{"formula": "C9H11NO3S", "sg": "P-1", "xc": "r2SCAN+rVV10", "effective electron mass at 17° to the b* axis [m0]": 5.4, "m_e* (15° from [100]) [m0]": 9.9, "electron m* at 5° relative to the a–b plane normal [m0]": 41}